We ran r²SCAN on hexagonal La10Si3Sb3 [P-62m] and found that its states at the Fermi level is 0.72 per eV per atom.
When La2NiCuZn4 [Amm2] is calculated with r²SCAN, the states at the Fermi level is 0.35 per eV per atom.
When rhombohedral InTi2C [R3m] is calculated with r²SCAN, the states at the Fermi level is 0.28 per eV per atom.
We ran r²SCAN on rhombohedral Ga3Sc4 [R-3] and found that its states at the Fermi level is 0.72 per eV per atom.
We ran r²SCAN on tetragonal Ga3ZnAu4Y2 [P-4m2] and found that its states at the Fermi level is 0.45 per eV per atom.
When trigonal Cm2SiI2 [P-3m1] is calculated with r²SCAN+rVV10, the states at the Fermi level is 0.12 per eV per atom.
When tetragonal Au3ScY2 [P4/mmm] is calculated with r²SCAN, the states at the Fermi level is 0.56 per eV per atom.
We ran r²SCAN on Ca2MgRh5B2 [P4/mbm] and found that its states at the Fermi level is 0.33 per eV per atom.